formula  symmetry  case  method  remark  result
the reaction Si2H6* → SiH3SiH2* + H* on Si-terminated tetragonal MoSi2(112) precovered with 2.4 (CH3)3CN per nm²  -  1.65 nm² cell  harmonic transition-state theory on rev-vdW-DF2  this method missed its lab check on clean surfaces' barriers  log10 of the forward rate constant in s⁻¹ (200 °C) 3.8; log10 of the forward rate constant in s⁻¹ (300 °C) 5.1; log10 of the forward rate constant in s⁻¹ (400 °C) 6.0; log10 of the backward rate constant in s⁻¹ (300 °C, per site at unit coverages) 0.0; log10 of the reaction probability per collision from the gas (300 °C, if the layer doesn't block it) -7.3
amorphous SiO2 with a surface OH density of 4.1 nm⁻²  -  Si atom (in C2H5OSi; bonded to O, and to 3 O of the surface) of the adsorbed product of the step O-H* + (O)2Si(OEt)2* → (O)3Si(OEt)* + EtOH (earlier: Si(OEt)4 binds at O-H and loses OEt as EtOH, then the grafted group loses OEt as EtOH to another O-H), adsorption density 0.69 nm⁻²  r2SCAN ΔSCF on r2SCAN+rVV10 geometries  its lab check passed, but had no case like this; one small patch, and a learned potential made the glass; the surface is metastable, as it has a lower form; the product may have lower forms  core-level Si 2p3/2 binding energy (from the vacuum level of the adsorbate-free surface, calibrated to one measured line) 108.78 eV; core-level Si 2p3/2 binding-energy shift (relative to the substrate's own line) -0.08 eV; initial-state part of the Si 2p3/2 shift (relative to the substrate's own line) -0.19 eV; final-state (screening) part of the Si 2p3/2 shift (relative to the substrate's own line) 0.11 eV
MoP  No. 187  Mo-site Zr (Zr_Mo), chemical potentials bounded by the elemental phases or spontaneous vacancy formation, competing compounds not considered  PBEsol on r2SCAN geometries  not checked against measurements  solution energy (Mo-rich, Zr from bulk Zr) -0.66 eV; solution energy (P-rich, Zr from bulk Zr) -2.18 eV
HfSiO4  No. 141  vacancy–vacancy complex (V_O–V_O), charge +2, atom: Si with 2 O at 1.61 Å, 1.6 Å from the defect  HSE06 ΔSCF on r2SCAN geometries  such values missed their lab check; the frozen core may make Si's shifts 10 to 20% too large  core-level Si 2p binding-energy shift (relative to the perfect crystal) 0.55 eV
rock-salt ZrN  Fm-3m  Ge on Zr's site next to a vacancy of Zr, in the lowest form on its migration path  GGA-PBEsol  a rival form or path lies close; not checked against measurements  relaxation volume -2.1 Å³
amorphous Ga-Zn-O with Ga:Zn = 1:2  -  O atom (neighbours Ga at 1.85 Å (which has 4 O), Zn at 1.97 Å (3 O), Zn at 2.06 Å (3 O), Zn at 2.09 Å (5 O); 2.75 Å from the defect) at an O vacancy (charge 0; the missing O was bonded to 1 Ga and 2 Zn; nearest metals Ga at 1.5 Å, Zn at 1.6 Å, Zn at 2.0 Å, Ga at 3.1 Å and Zn at 3.6 Å)  r2SCAN with a full core hole  such values missed their lab check; a learned potential made the glass  shift of the onset of the O K-edge absorption (relative to the same atom without the defect) -0.52 eV; shift of the centroid of the O K-edge absorption (relative to the same atom without the defect) -0.01 eV
ordered Mg0.5Zn0.5Se  No. 115  Mg-site W (W_Mg), ordered phase of the alloy  r2SCAN+rVV10  this charge state isn't settled  Bader charge of the W atom (defect charge +3) 1.49 e; Bader charge of the W atom (defect charge +2) 1.37 e; Bader charge of the W atom (defect charge +1) 1.19 e; Bader charge of the W atom (defect charge 0) 0.95 e; Bader charge of the W atom (defect charge -1) 0.90 e
amorphous SiO2 layer between (001)-oriented TiN electrodes with an additional 1.7 oxygen atoms per square nanometre  -  Si atom (bonded to 2 O at 1.66 to 1.76 Å, 1 N at 1.93 Å and 1 Ti at 2.56 Å; 2.9 Å from the defect's centre; 2.0 Å into the amorphous SiO2 from the electrode's outer plane) at H on O's site (2.0 Å into the amorphous SiO2 from the electrode's outer plane) in a stack  LAK ΔSCF on r2SCAN geometries  atoms' shifts narrowly missed their lab check; one small model of the interface; the oxide's binding energies are probably too high  core-level Si 2p binding energy (from the Fermi level, calibrated to one measured line) 101.73 eV
alpha-quartz GeO2  P3121  Hf on Ge's site next to P on Ge's site, charge 0, spin 1/2, about C1 symmetry, nucleus: Ge with 3 O at 1.77 to 1.79 Å, with the most spin  DD-PBE0 on HSE06 geometries  this charge is never the stable one; the isotropic part lacks core polarization  isotropic ⁷³Ge hyperfine coupling a -856 MHz; axial ⁷³Ge hyperfine coupling b (A∥ = a + 2b) -20.7 MHz
reaction MoCp2* → Mo(Cp)* + (Cp)* on Si-terminated Mo5Si3(110)  -  -  harmonic transition-state theory on rev-vdW-DF2  this method missed its lab check on barriers; the barrier may be far too high, as the path may not begin at the reactant's lowest pose; the saddle is mainly another motion than the bond's breaking  log10 of the forward rate constant in s⁻¹ (200 °C) 2.9; log10 of the forward rate constant in s⁻¹ (300 °C) 4.8; log10 of the forward rate constant in s⁻¹ (400 °C) 6.2; log10 of the backward rate constant in s⁻¹ (300 °C, per site at unit coverages) 0.4
BaZrO3 perovskite (1 Ba_Zr + 1 O vacancy per 8 f.u.)  -  most stable configuration found, fully relaxed, P1 symmetry, pseudocubic a ≤ b ≤ c  LDA  not checked against measurements; the cell is polar, so this may be a frozen ferroelectric's response; includes local shifts around the defects  ionic polarization from formal charges 20.0 μC/cm²
amorphous In-Ga-Zn oxide (In:Ga:Zn = 2:1:2)  -  O atom (bonded to 2 Ga and 1 Zn; 2.79 Å from the defect) at an O vacancy with one H 3.2 Å away (charge -1; as H on metal; the missing O was bonded to 1 In, 1 Ga and 2 Zn; the metals nearest to the vacant site are Ga at 1.5 Å, In at 1.9 Å, Zn at 2.2 Å, In at 3.0 Å and In at 3.6 Å)  r²SCAN  not checked against measurements; a learned potential made the glass; metals trap two of the electrons, and in HSE06 such forms are almost never as stable as charge +1; without the cell's charged background, about 0.2 eV higher per unit of positive charge; with the core hole its sign may differ  initial-state O 1s binding-energy shift (relative to its element's mean in the defect-free film) 0.17 eV; initial-state O 1s binding-energy shift (relative to the same atom without the defect) -0.07 eV
one In atom on free-standing graphene with a single C vacancy under 2% biaxial tensile strain  -  adsorption site, 71-atom periodic sheet  r2SCAN+rVV10  -  work function (on the atom's side) 4.45 eV
B-Ta2O5  C2/c  interstitial Co, with the pure elements as reservoirs  rev-vdW-DF2 with HSE06 band edges  a lower state may be missing; not checked against measurements  formation energy with Fermi level in mid gap -0.21 eV; most stable charge with Fermi level in mid gap 3 e
Rh atom inserted into amorphous Hf2Si2O5N2  -  charge state 0, averaged over cells  DD-PBE0 on r2SCAN geometries  not checked against measurements; a learned potential made the glass  barrier to migrate 10 Å from its lowest site 1.92 eV
T-phase (P4mm) PbTiO3 (001) layer between two grounded Rh (001) contacts  -  thickness 16 cation planes, TiO2 at the lower interface and PbO at the upper, fcc Rh at the film's in-plane lattice constant, abrupt interfaces, one domain  RPBE on r2SCAN+rVV10 geometries  not checked against measurements; carriers spilled into the film in r2SCAN+rVV10, so barriers and fields reflect a pinned band edge, not the interface; such voltages were far off in lab checks, mostly with the wrong sign  built-in voltage (top electron barrier minus bottom, at zero displacement field) 0.70 V
In-Ga-Zn oxide (amorphous, 1:2:1 metal atomic ratio)  -  hydroxyl's H at interstitial H (charge +1)  HSE06 on r2SCAN geometries  such values missed their lab check, which had only other elements; a learned potential made the glass; some sites include a lasting rearrangement of the glass  size of the quadrupole coupling C_Q of ²H (mean over the 3 sites where its O is bonded to 2 In and 1 Zn) 0.266 MHz; size of the quadrupole coupling C_Q of ²H (mean over the 5 sites where its O is bonded to 1 In and 1 Ga) 0.203 MHz; size of the quadrupole coupling C_Q of ²H (mean over the 3 sites where its O is bonded to 1 In, 1 Ga and 1 Zn) 0.218 MHz
AlN  -  Al-site Cr (Cr_Al), charge -1, spin 2, about C3v symmetry, nucleus: Cr with 4 N at 2.03 to 2.07 Å, part of the defect and with the most spin  DD-PBE0 on HSE06 geometries  not checked against measurements  quadrupole coupling eQVzz/h of ⁵³Cr -49.4 MHz
HfZrO4  Pc  La on Hf's site next to a vacancy of O, polar orthorhombic phase, Hf and Zr in alternate (001) planes, charge -3, on the O site with 2 Hf at 2.04 to 2.13 Å and 1 Zr at 2.17 Å  r²SCAN  such values missed their lab check  initial-state O 1s binding-energy shift from the perfect crystal (one atom 3.1 Å from the defect's centre, the lower in value of 2 sorts there) -0.71 eV; initial-state O 1s binding-energy shift from the perfect crystal (one atom 3.1 Å from the defect's centre, the higher in value of 2 sorts there) -0.40 eV; initial-state O 1s binding-energy shift from the perfect crystal (one atom 3.3 Å from the defect's centre) -0.55 eV; initial-state O 1s binding-energy shift from the perfect crystal (one atom 3.4 Å from the defect's centre) -0.64 eV; initial-state O 1s binding-energy shift from the perfect crystal (one atom 3.5 Å from the defect's centre) -0.23 eV; initial-state O 1s binding-energy shift from the perfect crystal (one atom 3.6 Å from the defect's centre) -0.45 eV
TiN(001)/a-HfO2/TiN(001) MIM structure  -  N atom (bonded to 6 Ti at 2.05 to 2.20 Å; bonded to the added Ti; in the electrode's outer plane) at Ti on Hf's site (2.1 Å into the amorphous HfO2 from the electrode's outer plane) in a stack  r2SCAN ΔSCF  atoms' shifts narrowly missed their lab check; one small model of the interface; the stack has a lower, rebuilt form  core-level N 1s binding energy (from the Fermi level, calibrated to one measured line) 397.36 eV; core-level N 1s binding-energy shift (relative to the mean line inside the electrode without the defect) 0.23 eV
complex of one oxygen vacancy and 2 hydrogen atoms near the a-ZrO2/a-Al2O3 interface  -  depth in a-Al2O3 = 0.1 Å, relative to interface 1  r²SCAN  one site in one model; includes a wider rearrangement of the stack; a lower structure may be missing; not checked against measurements  binding energy (positive if bound) relative to 2 free H atoms (charge +2 before and after) 4.61 eV
regular Si-N bond near the interface of nitrided SiO2 on Si0.75Ge0.25(110) strained to Si  -  0.2 Å into the amorphous SiO2 from interface 1, total charge 0, reaction: Si-N + H2 → Si-H + H-N  r2SCAN + transition-state theory with a kT/h prefactor  one path at one site in one model; may include a change elsewhere in the stack; not checked against measurements  log10 of the zero-point-corrected forward rate per second (at 125 °C) 0.4; log10 of the zero-point-corrected forward rate per second (at 400 °C) 5.7; log10 of the zero-point-corrected reverse rate per second (at 125 °C) -9.0; log10 of the zero-point-corrected reverse rate per second (at 400 °C) 0.2
RhSi  Pnma  Au migration by the interstitial mechanism, axes b < a < c  r²SCAN  not checked against measurements  migration barrier (along [010]) 0.87 eV; migration barrier (in all three dimensions) 1.66 eV; solution energy at the highest saddle (against bulk Au) 4.76 eV
hydroxylated MgO(111), with 13.1 bridging OH per nm²  -  reaction O-H* + Si2Cl6 → O-Si(SiCl3)Cl2* + HCl (first ligand exchange; SiCl3 = trichlorosilyl), computational cell spanning 0.91 nm^2  rev-vdW-DF2//r2SCAN+rVV10  not checked against measurements; includes a rearrangement of the surface; that state lies past the path's highest saddle  adsorption energy before reaction (negative if bound) -1.12 eV
aqueous-phase reaction of OH⁻ and N(CH3)4⁺ with the silicon cluster model Si(SiH3)2F-SiH3 that breaks the Si–Si bond  -  extra explicit H2O: 3, etchant: 1 mol/L, preassociated, mechanism: associative  ωB97M-V/C-PCM//B3LYP-D4  this method missed its lab check  Gibbs energy of the reactant complex relative to the separated reactants (25 °C) 15.7 kJ/mol; Gibbs energy of the intermediate relative to the separated reactants (adduct, 25 °C) -18.5 kJ/mol; Gibbs energy of the second transition state relative to the separated reactants (Si-Si breaks and H transfer, 25 °C) 0.6 kJ/mol; Gibbs energy of the product complex relative to the separated reactants (25 °C) -113.6 kJ/mol
In3AlAs4  P-43m  interstitial Au, an ordered alloy, with the pure elements as reservoirs  HSE  a lower state may be missing; not checked against measurements  formation energy with Fermi level in mid gap 1.49 eV; most stable charge with Fermi level in mid gap 1 e; formation energy with Fermi level at valence band top (charge +1) 0.97 eV
Ir atom inserted into amorphous Y2Si2O7  -  q = +2, E_F = E_g/2 above the VBM, average of the lowest-energy sites of all cells  PBEsol on r2SCAN geometries  not checked against measurements; a learned potential made the glass; the glass settled further in some cells  solution energy (against bulk Ir) 4.36 eV; solution energy (against a free Ir atom) -4.01 eV
W(110) (clean)  -  band of the C-O stretch of CO bonded to Mo (the 2nd highest in wavenumber of 3 such; one mode per cell) at the reacting site after the step Mo(CO)6 → Mo(CO)5* + CO*, slab model with a cell area of 1.1 nm²  GGA-PBEsol  the product may have lower forms  mean length of the stretching bonds 1.151 Å
GaN  -  S–vacancy complex (S_N–V_Ga), most stable geometry for each charge state  HSE  not checked against measurements  relaxation volume (charge -1, Fermi level at the valence band top) 9.2 Å³; relaxation volume (charge -1, Fermi level at the conduction band bottom) 3.1 Å³; slope of the formation energy with tensile biaxial strain in the (001) plane (charge -1, Fermi level at the valence band top) -113 meV/%; slope of the formation energy with tensile strain under uniaxial stress along [100] (charge -1, Fermi level at the valence band top, minimum over orientations) -55 meV/%; slope of the formation energy with tensile strain under uniaxial stress along [100] (charge -1, Fermi level at the valence band top, maximum over orientations) -13 meV/%
clean Si0.25Ge0.75(001) with the 2×1 reconstruction  -  band of the Si-Si stretch of SiH bonded to two Cl and Si (mixed with the symmetric Si-Cl stretch of Cl bonded to Si; motion of the slab's own bonds; one mode per cell) at the reacting site after the step SiH2Cl2(g) → SiHCl2* + H* (at the two atoms of one dimer (bare Si and bare Si)), slab model with a cell area of 2.5 nm²  GGA-PBEsol  not checked against measurements; the product may have lower forms  infrared intensity (per cell, field normal to the surface) 4.5 km/mol
the reaction CH3CH2CH2* → CH3CH2CH* + H* on Rh(100)  -  -  harmonic transition-state theory on rev-vdW-DF2  this method missed its lab check on barriers  log10 of the forward rate constant in s⁻¹ (200 °C) 11.1; log10 of the forward rate constant in s⁻¹ (300 °C) 11.5; log10 of the forward rate constant in s⁻¹ (400 °C) 11.8; log10 of the backward rate constant in s⁻¹ (300 °C, per site at unit coverages) 7.3
pristine NiAl(110)  -  N atom (in a molecule with no bond to the surface; bonded to 2 C and Ta; N-C 1.45 Å, N-Ta 1.97 Å) of intact adsorbed Ta(NMe2)5, adsorption density 1.08 nm⁻²  r2SCAN on r2SCAN+rVV10 geometries  -  Bader charge of N (ground state) -1.30 e